First-principles data

rev-vdW-DF2//r²SCAN+rVV10 run on H-passivated Ge(111) slab, one H per top Ge atom, with 4.8 H per square nanometre adsorbed on it, removal of one surface atom as GeH4(g), surface area of 1.25 nm² per cell (remark: not checked against measurements; a rebuilt layer, which a real surface needn't reach; an upper bound) finished: removal energy at the easiest site found, with any ligands taken from the surface = 1.10 eV
rev-vdW-DF2//r²SCAN+rVV10 run on Si0.5Ge0.5(100) with the buckled-dimer p(2×2) reconstruction, originally bare, with an adsorbed HF density of 6.5 nm⁻², removal of one surface atom as SiF3(g), surface area of 1.23 nm² per cell (remark: not checked against measurements; a rebuilt layer, which a real surface needn't reach; an upper bound; one random arrangement of the alloy) finished: removal energy at the easiest site found, with any ligands taken from the surface = 2.93 eV